gaseous BH3(NHMe2)⁺, doublet, cation of: (dimethylamine)trihydridoboron
functional: ωB97X-D3(BJ)
largest hydrogen–boron–nitrogen bond angle: 119 deg